compound, symmetry, case, functional, remark, result
α-Al2O3, R-3c, "C on Al's site next to Ge on Al's site, charge -1, spin 1/2, about C3 symmetry, nucleus: Al with 6 O at 1.84 to 2.00 Å, 4.4 Å from the atom with the most spin, mean of 3 alike", hybrid DFT (HSE06), this charge is never the stable one, ²⁷Al CQ 3.24 MHz; asymmetry of the EFG tensor 0.21; Voronoi atomic spin population ρ 0.002 electrons; PAW-sphere s spin population of the atom 0.001 electrons; site-projected net spin of p character (PAW sphere) 0.001 electrons
substitutional W (for Ni) at the NiAl(110)‖BLG coincidence interface, -, "substitutional solute, most open Ni site, 1.04 nm² of interface per solute atom, 9:20 commensurate surface cells, in-plane rotation 30°, graphene strained 0.8% and -1.2%", r²SCAN+rVV10, "not checked against measurements; an idealized interface, with no sites tried inside the graphene", impurity segregation energy with respect to a substitutional lattice site in bulk NiAl (negative if bound) -0.14 eV
Ni₃Al, #221, "P bound to the Ni vacancy, P coordination: 8 Ni + 4 Al, incl. E_f of the Ni vacancy, μ_P from P2(g), μ_Ni from elemental Ni", DFT (r2SCAN), "not checked against measurements; run without spin, though r2SCAN would give the crystal moments", dissolution energy neglecting zero-point vibrations -2.05 eV; heat of solution with zero-point correction -2.03 eV
a single W adatom at a close-packed step of Pt(100), -, -, transition-state theory on RPBE with r²SCAN+rVV10's prefactor, "the same calculation in r2SCAN+rVV10 missed its lab check on barriers; the adatom is metastable, as it's lower once it enters or rearranges the surface; the prefactor is assumed, and may be tenfold off", exchange rate per path for step descent at 25 °C 1e+11 s⁻¹